First-principles data

GaAs0.9375P0.0625/GaAs on GaAs(001) by HSE06 with spin–orbit coupling => electron barrier from the first layer into the second -0.0267 eV, hole barrier from the first layer into the second -0.0234 eV, calculated first layer's gap 1.35 eV, calculated second layer's gap 1.30 eV
ScS (100) contact to GaSb (110) by r²SCAN+rVV10 with HSE06 band edges (remark: this method failed a lab check: a barrier's change between two metals on one substrate) => electron barrier 0.821 eV, hole barrier -0.207 eV
TiW (100) [bcc (100)] on cubic TaN (100) by r²SCAN+rVV10 => work of separation 5.45 J/m², shortest distance across 2.08 Å, contact potential 0.898 eV
In (001) contact to RbBr (100), fit 2 by r²SCAN+rVV10 with HSE06 band edges (remark: this method failed a lab check: a barrier's change between two metals on one substrate) => electron barrier 2.18 eV, hole barrier 3.18 eV
1L BiOCl in contact with In (101) by r²SCAN+rVV10 with HSE06 band edges (remark: this method failed a lab check: a barrier's change between two contacts, against spectra) => hole barrier 3.85 eV
CdF2 (111) grown on hexagonal MoS2 (0001) by r²SCAN+rVV10 with HSE06 band edges => valence offset (film less substrate) -3.85 eV, conduction offset (film less substrate) -0.0669 eV
Rh2P (110) contact to Cu3NbS4 (110) by r²SCAN+rVV10 with HSE06 band edges (remark: this method failed a lab check: a barrier's change between two metals on one substrate) => electron barrier 1.46 eV, hole barrier 1.12 eV
CuAlS2 (110) grown on Si (100), fit 3 by r²SCAN+rVV10 with HSE06 band edges => valence offset (film less substrate) -1.15 eV, conduction offset (film less substrate) 0.873 eV
LiCl (100) on AgTcO4 (001) by r²SCAN+rVV10 => work of separation 0.589 J/m², shortest distance across 2.04 Å, interface dipole -0.260 eV
NbSi2 (10-10) on CdSnP2 (110) by r²SCAN+rVV10 (remark: this method failed a lab check: work of separation) => work of separation 1.87 J/m²
SrO (100) grown on rhombohedral Ga2O3 (01-12) by r²SCAN+rVV10 with HSE06 band edges => valence offset (film less substrate) 0.304 eV, conduction offset (film less substrate) 0.444 eV
MgHgTe2 (I-42d) by HSE06 with spin-orbit coupling where it matters, at 300 K => density-of-states mass of the electrons in HSE06 0.12 mₑ
1L BiOBr in contact with Nb2CS2 by r²SCAN+rVV10 => unrelaxed work of separation 0.255 J/m², spacing 3.26 Å, work function of the contact 5.74 eV, change of vacuum level on adding the sheet -0.0938 eV
Au (100) on TiN (100) by r²SCAN+rVV10 => work of separation 1.59 J/m², shortest distance across 2.79 Å, contact potential 2.29 eV
KI (110) grown on ZnAl2S4 (110), fit 2 by r²SCAN+rVV10 with HSE06 band edges => valence offset (film less substrate) 0.590 eV, conduction offset (film less substrate) 1.89 eV
SrCl2 (111) on GeSb2Te4 (0001), fit 2 by r²SCAN+rVV10 => work of separation 0.170 J/m², shortest distance across 3.56 Å, interface dipole 0.103 eV